Simulation summary

A S_Se center in In2BiSe4 (P4/nnc) was studied in r2SCAN+rVV10 with HSE06 band edges (remark: further charges may be stable), where its transition level ε(0/2−) measured from the VBM equals 2.12 eV and its transition level ε(0/2−) measured down from the CBM equals 0.17 eV.